Calculated properties

DFT-r2SCAN gives ordered Hg0.125Zn1.875SiO5 (P1) a density of 3.86 g/cm³, an energy above competing phases of 121 meV/atom and a cohesive energy of 4.53 eV/atom.
a learned potential, on slabs that it relaxed and DFT didn't gives Bi5S7 (C2/m) (face: (2 0 -1)) a mean surface energy of the equilibrium shape, from slabs that a learned potential relaxed and DFT didn't of 0.39 J/m², a share of the equilibrium shape on its main form of face, from slabs that a learned potential relaxed and DFT didn't of 22 %, a flatness of the equilibrium shape, from slabs that a learned potential relaxed and DFT didn't of 1.226, an elongation of the equilibrium shape, from slabs that a learned potential relaxed and DFT didn't of 1.06, a sphericity of the equilibrium shape, from slabs that a learned potential relaxed and DFT didn't of 0.94 and a share of the equilibrium shape on {20−1}, from slabs that a learned potential relaxed and DFT didn't of 1 %.
r2SCAN+rVV10 predicts that CsAg3Te2 (C2/m) has a volume of 29 Å³ per atom.
DFT-r2SCAN gives the (001) surface of Ag2MgSiTe4 (I-42m) (remark: may be polar) a surface energy of 0.7 J/m².
rev-vdW-DF2 predicts that YBiTe3 (R3m) has an energy of formation of -0.8 eV per atom.
DFT-r2SCAN gives Pt2Ag (P-3m1) an energy of formation of 0.0 eV per atom.
r2SCAN+rVV10 predicts that LiCuTe (P4/nmm) has a density of 5.85 g/cm³, an energy above competing phases of 36 meV/atom and a cohesive energy of 3.34 eV/atom.
B3LYP predicts that AgAu31S16 (R-3m) has a volume of 26 Å³ per atom.